BLYP predicts that LaIrRh in Imma, orthorhombic has a density of electronic states g(E) within roughly 0.2 eV on either side of the Fermi level of 0.532 states/eV per atom.
HSE06 predicts that HfZr2 in P6/mmm (-1.5% biaxial strain in the (0001) plane) has a density of electronic states g(E) within roughly 0.2 eV on either side of the Fermi level of 0.516 states/eV per atom, a mean magnitude of the group velocity on the Fermi surface of 4.106 10⁵ m/s, a strain energy E$_{s}$ of 7.941 meV per atom and a ⟨σ$_{∥}$⟩ (tension positive) of -3.847 GPa.
LDA predicts that Sc$_{2}$RuCo$_{3}$ in R-3m, rhombohedral has a density of electronic states g(E) within roughly 0.2 eV on either side of the Fermi level of 1.303 states/eV per atom and a maximum spin magnetic moment on a single atom of 0.016 μB.
BLYP predicts that NiSn in P6$_{3}$/mmc, hexagonal (keeping the PtSn lattice) has a density of electronic states g(E) within roughly 0.2 eV on either side of the Fermi level of 0.831 states/eV per atom, a mean magnitude of the group velocity on the Fermi surface of 4.897 10⁵ m/s and a maximum spin magnetic moment on a single atom of 0.000 μB.
OFR2 gives RuNi7 in Fm-3m a density of electronic states g(E) within roughly 0.2 eV on either side of the Fermi level of 1.588 states/eV per atom, a spin polarization near the Fermi level of -47.59 % and a maximum spin magnetic moment on a single atom of 0.860 μB.
r2SCAN predicts that BaAgZn$_{2}$Ga in Imm2, orthorhombic (at a pressure of 4 GPa) has a density of electronic states g(E) within roughly 0.2 eV on either side of the Fermi level of 0.406 states/eV per atom.
mBEEF predicts that LiAu2Sn in Fm-3m has a density of electronic states g(E) within roughly 0.2 eV on either side of the Fermi level of 0.264 states/eV per atom.
r2SCAN gives WCuAl2 in P4/mmm a density of electronic states g(E) within roughly 0.2 eV on either side of the Fermi level of 0.616 states/eV per atom, a mean magnitude of the group velocity on the Fermi surface of 3.813 10⁵ m/s, a G$_{Hill}$ of 76.51 GPa, a modulus of elasticity (Hill average) of 200.3 GPa, a C11 of 222.6 GPa and a C12 of 159.9 GPa.